Calculated properties

crystal, space group, case, functional, remark, result
gaseous Mo(C6H6)⁺, -, cation of: (benzene)molybdenum, ωB97M-V//ωB97X-D3(BJ), -, multiplicity of the electronic ground state 2
SiHCH3* → SiCH3* + H* on Ni(111), -, -, harmonic transition-state theory on rev-vdW-DF2, "this method missed its lab check on barriers; a stray imaginary mode, so a lower structure may lie near; no saddle was found on the path", "log10 of the site-normalized backward rate constant in s⁻¹ at unit coverages, 300 °C 9.8"
the gas-phase reaction ZrCpBr3 → ZrCpBr2 + Br, -, -, ωB97M(2)//PBE0-D3(BJ), not checked against measurements, ΔH_diss(298 K) of the bond 392.7 kJ/mol
"GaN(0001), with three F for every four top Ga atoms", -, "etch step *GaF2 + *N + HF(g) + H2O(g) → *GaF2-F + *N-H + H2O(g) (HF splitting its H-F bond over GaF2 and N, with H2O as the proton's relay), surface unit cell of 1.05 nm²", ωB97M-V//r2SCAN+rVV10, not checked against measurements; the polar slab has an unscreened field, "pre-reaction coadsorption energy of both molecules, negative when bound -3.04 eV"
uncovered (0001) face of ruthenium, -, "C atom (bonded to 3 H and N; one of 8 alike) of intact adsorbed Ta(NMe2)5, θ = 0.99 nm⁻²", PBEsol ΔSCF on r2SCAN+rVV10 geometries, "not checked against measurements; at best metastable, as a reacted form is lower", "ΔEB(C 1s) relative to C bound to 3 H and N in PDMAT vapor, vacuum-referenced by adding the adsorbate-free surface's work function 0.02 eV"
electron-attachment-induced dissociation of gaseous InF3(thf) into F and a loose complex of fragments with overall formula InF2(thf)⁻, -, thf: tetrahydrofuran, r2SCAN-D4//ωB97X-D3(BJ), not checked against measurements, reaction threshold energy from thermochemistry at 0 K 2.12 eV
amorphous oxide with a metal composition of In:Ga:Zn = 3:1:2, -, "In atom (bonded to 6 O; 3.01 Å from the defect) at interstitial H (charge -1; as H on metal; nearest metals In at 1.8 Å, In at 2.0 Å, In at 2.8 Å, In at 3.0 Å and In at 3.4 Å)", r²SCAN, "not checked against measurements; a learned potential made the glass; usually not the lowest form at this charge; includes a lasting rearrangement of the glass; without the cell's charged background, about 0.2 eV higher per unit of positive charge; with the core hole its sign may differ", "initial-state ΔBE(In 1s) vs. the In mean in the defect-free film -0.35 eV; In 1s binding energy shift without final-state effects, relative to the same atom in the absence of the defect 0.05 eV"
Ge, #227, "ordered substitutional alloy with Sn occupying 1/2 of the Ge sites, cell formula GeSn, SG F-43m, charge 0", r²SCAN, -, average lattice constant a (per host unit cell) 6.133 Å; ΔV per Sn atom vs. the undoped host 11.8 Å^3
[Ga(H2O)6]³⁺(aq) + HO2⁻(aq) ⇌ [Ga(HO2)(H2O)5]²⁺(aq) + H2O, -, "ligand, in any protonation state: peroxide", PBE0-D3(BJ)/SMD//B3LYP-D4 with 12 explicit outer waters, the same calculation in ωB97M-V/SMD missed its lab check; the method's mean absolute error on like measurements is 2.2 log units, lg K for complex formation at 25 °C 8.3
hafnon (HfSiO4), -, "Ge at the Hf position, charge -1, spin 1/2, about C2v symmetry, nucleus: Ge with 6 O at 2.07 to 2.20 Å, part of the defect and with the most spin", HSE, this charge is never the stable one, atomic spin population (Voronoi partitioning) 0.460 electrons; net s-electron spin within the atom's projector augmented-wave sphere 0.444 electrons; PAW-sphere p spin population of the atom 0.034 electrons
"reactant complex (RC) for TiCl4 + CH3CH(CH3)OH → Ti(CH3CH(CH3)O)Cl3 + HCl (protolysis, gas phase)", -, spin multiplicity 1, ωB97X-D3(BJ), -, molar entropy at 298 K and 1 bar referenced to the isolated reactants -161.5 J/(mol K); Hirshfeld charge of the first reactant fragment -0.23 e
4H-SiC, P63mc, "F on C's site, on the quasi-cubic site of C, net spin 1 μB at charge +2 and 0 μB at charge +1", DD-r2SCAN, "one charge is never the lowest (negative U); from an extrapolated curve; such barriers missed their lab check, and real ones can be far lower", classical hole capture barrier at charge +1 from the configuration coordinate diagram 0.00 eV
CH3 adsorbed on Si-terminated PtSi(011) (axes b < a < c), -, -, optB88-vdW//rev-vdW-DF2, the same calculation in rev-vdW-DF2 missed its lab check, energy of adsorption (negative = exothermic) -2.99 eV; formation energy ΔEf with respect to gaseous CH4 and H2 -0.58 eV
reaction N2* → 2 N* on Si-terminated tetragonal MoSi2(112) precovered with 16.9 Si per nm², -, 1.24 nm² surface supercell, harmonic transition-state theory on optB88-vdW//rev-vdW-DF2, the same calculation in rev-vdW-DF2 missed its lab check on clean surfaces' barriers; the surface itself rearranges; the layer rearranges into a lower form than its reference; the layer has a lower arrangement that the search missed; counts from the reactant's rearranged layer, "log10 of the forward rate constant in s⁻¹ at 200 °C 3.7; log10 of the forward rate constant in s⁻¹ at 300 °C 4.6; log10 of the forward rate constant in s⁻¹ at 400 °C 5.2; log10 of the site-normalized backward rate constant in s⁻¹ at unit coverages, 300 °C -4.4"
sublimation 1/2 Al2(C6H11O)2Cl4(s) → AlC6Cl2H11O(g) (C6H11O has SMILES [O-]C1CCCCC1), -, "crystal of discrete molecules packed in P-1, 1 f.u. in the primitive cell", PBE0-D4//rev-vdW-DF2, the same calculation in rev-vdW-DF2 missed its lab check on differences between like compounds, vibrationless sublimation energy Δ_subE at 0 K 223.2 kJ/mol; enthalpy change on sublimation at 298 K 217.7 kJ/mol
gas-phase dissociative electron attachment e⁻ + SeCl(OEt) → SeCl + OEt⁻, -, -, PBE0-D3(BJ)//ωB97X-D3(BJ), not checked against measurements, reaction threshold energy from thermochemistry at 0 K 0.73 eV
CuAu-I ordered InGaAs2, P-4m2, "O migration by the interstitial mechanism, an ordered alloy, path: the lowest for long-range travel within one plane, charge 0", r²SCAN, a rival form or path lies close; it may have changed its form; not checked against measurements, diffusion barrier at +2% equibiaxial strain in the (001) plane 1.429 eV
amorphous InGaZnO4, -, "O atom (bonded to 1 In, 1 Ga and 1 Zn at 1.87 to 2.10 Å), pristine, quenched model 4", LAK on r2SCAN geometries, such values missed their lab check; a learned potential made the glass, C_Q (e²qQ/h) of ¹⁷O 4.07 MHz
adsorbate-free Si0.75Ge0.25(001)-(2×1) with its in-plane lattice constrained to that of Si (−1.0%), -, "reaction AsH3(g) → AsH2* + H* (dissociative adsorption) at the two atoms of one dimer (bare Si and bare Si), surface cell area 2.36 nm²", rev-vdW-DF2//r2SCAN+rVV10, r2SCAN+rVV10 missed its lab check on barriers; one random arrangement of the alloy, Ea from the adsorbed state 0.61 eV; TS energy vs. separated reactants -0.22 eV; reverse reaction barrier 1.97 eV
a bilayer of MoSSe (S-Mo-Se from the bottom) on MoSe2 sliding from AbA BcB to AbA CaC stacking, -, "sites lettered from the bottom, anions in capitals, strained to a common lattice", r2SCAN+rVV10, not checked against measurements, interlayer binding energy (in AbA BcB stacking) 21.82 meV/Å²; sliding barrier (out of AbA BcB stacking) 18.44 meV per unit cell; sliding barrier per area (out of AbA BcB stacking) 1.994 meV/Å²; energy barrier for sliding out of AbA CaC stacking 12.94 meV per unit cell; peak interlayer shear stress (out of AbA BcB stacking) 510 MPa
gas-phase reaction SiF4(SMe2) → SiF4 + Me2S, -, -, PBE0-D3(BJ), not checked against measurements; a ligand is only loosely held, ΔH_diss(298 K) of the bond 14.4 kJ/mol; ΔS of reaction at T = 298 K and p = 1 bar 122 J/(mol K)
gas-phase dissociative electron attachment e⁻ + MeCH=NH → HCNH + CH3⁻, -, parent molecule: ethanimine, r2SCAN-D4//ωB97X-D3(BJ), not checked against measurements, reaction threshold energy from thermochemistry at 0 K 3.65 eV
"H-saturated Si(100)-2×1 (two H per dimer, one on each Si)", -, "band of the N-C stretch of CH2 bonded to C and N (mixed with the N-C stretch of CH3 bonded to N; skeletal bend at Hf bonded to three N and Si; the higher in wavenumber of 2 such; 3 modes per cell) at the reacting site after the step Si-H* + Hf(NEtMe)4 → Si-Hf(NEtMe)3* + HNEtMe, 1.2 nm² supercell", GGA-PBEsol, the product may have lower forms, avg. bond length (stretching bonds) 1.449 Å
gaseous TeS, -, name: tellurium monosulfide, binary-encounter-Bethe (BEB) theory on Hartree-Fock orbitals with an ωB97M-V threshold, not checked against measurements, peak electron-impact total ionization cross section (TICS) 9.17 Å²; electron energy E_max at peak ionization cross section 53 eV
bare TiN(100), -, "intact adsorbed AsH3, coverage 0.86 per nm²", r2SCAN on r2SCAN+rVV10 geometries, -, surface work function in the presence of the adsorbate 2.50 eV
amorphous SiO2 with 4.1 Si-CH3 per nm², -, "O atom (in a molecule with no bond to the surface; bonded to H and C; donating an H bond to O) of intact adsorbed CF3COOH, coverage 0.69 per nm²", r2SCAN on r2SCAN+rVV10 geometries, "one small patch, and a learned potential made the glass", "O Bader charge (ground state) -1.21 e; final-state partial charge on O from Bader analysis, including the charge of the core hole -0.72 e; Bader electrons gained by the adsorbate upon core-hole creation (overestimates the charge transfer) 0.10"
O vacancy in the vicinity of the a-SiO2/a-Al2O3 interface, -, at a depth of 0.6 Å in amorphous Al2O3 from interface 1, r²SCAN, one site in one model; a metastable level in HSE06; the same calculation in HSE06 missed its lab check, (+1/0) charge transition level above the VBM of amorphous Al2O3 1.26 eV
YCoAl2, Cmcm, "r2SCAN structure, axes a < c < b", r2SCAN + Boltzmann transport with a constant relaxation time, this method missed its lab check on Hall coefficients for a constant mean free path, "weak-field ordinary Hall coefficient at 295 K with the magnetic field along the a axis -1.78 ×10⁻¹⁰ m³/C; 295 K ordinary Hall coeff. (low field, B along b, − for electrons, + for holes) 2.38 ×10⁻¹⁰ m³/C; low-field ordinary Hall coefficient RH at 295 K for B ∥ c -1.35 ×10⁻¹⁰ m³/C; orientationally averaged weak-field ordinary Hall coefficient at 295 K -0.250 ×10⁻¹⁰ m³/C"
oxygen vacancy with incorporated sulfur near the interface between amorphous Al2O3 and the amorphous InGaZnO4 beneath it, -, at a depth of 2.4 Å in amorphous InGaZnO4 from interface 1, HISS, one site in one model; not checked against measurements, "dissociation energy for release of a free S atom, defect charge q = +1 in both initial and final states 3.31 eV; dissociation energy for release of a free S atom, defect charge q = 0 in both initial and final states 5.00 eV; binding energy of S relative to a free S atom (positive if bound), Fermi level at the CBM of amorphous InGaZnO4 5.00 eV"
[Zn(H2O)6]^2+ + C2H4N4 <=> [Zn(C2H4N4)(H2O)5]^2+ + H2O (aqueous), -, "ligand, in any protonation state: 3-amino-1,2,4-triazole", ωB97M-V/SMD//B3LYP-D4 with no outer waters, this method missed its lab check; the method's mean absolute error on like measurements is 8.1 log units, lg K for complex formation at 25 °C 1.9; standard Gibbs free energy change for the reaction at 25 °C -10.9 kJ/mol
amorphous indium-zinc oxide (1:3 In:Zn), -, "Zn atom (neighbours O at 1.89, 1.99, 2.06 and 2.09 Å; nearest metal In at 2.99 Å; 3.25 Å from the defect) at an O vacancy holding two H (charge +1; as two H on metals; the missing O was bonded to 2 In and 2 Zn; nearest metals Zn at 1.8 Å, Zn at 2.4 Å, In at 2.5 Å, In at 2.6 Å and Zn at 2.7 Å)", LAK on r2SCAN geometries, a learned potential made the glass; the structure isn't a minimum in HSE06; the isotropic part lacks core polarization; this form is never the stable one in HSE06, isotropic value of the ⁶⁷Zn hyperfine A tensor -7.3 MHz; principal value of A(⁶⁷Zn) with the smallest magnitude -6.4 MHz; intermediate-magnitude ⁶⁷Zn A-tensor principal component -7.2 MHz; ⁶⁷Zn hyperfine principal value (largest in magnitude) -8.2 MHz
Re_Mo + H adatom pair in a suspended 2H-MoS2 monolayer, -, -, rev-vdW-DF2, -, most stable charge state for EF at midgap 0.00 e